Crystal & Symmetry & Method & Result \\
\hline
Pb$_{2}$SnS$_{3}$ & Imm2, No. 44 & HSE06 & calculated smallest valence-to-conduction band separation at the same k-point 0.38 eV; bandgap calculated with spin–orbit coupling (SOC) 0.06 eV; calculated direct band gap with SOC 0.06 eV \\
brannerite-type CdV2O6 & C2/m & GW (G₀W₀@r2SCAN) & calculated smallest valence-to-conduction band separation at the same k-point 3.91 eV; quasiparticle weight at the valence band maximum 0.73; QP weight at the CBM 0.72; bandgap calculated with spin–orbit coupling (SOC) 3.86 eV; calculated direct band gap with SOC 3.91 eV \\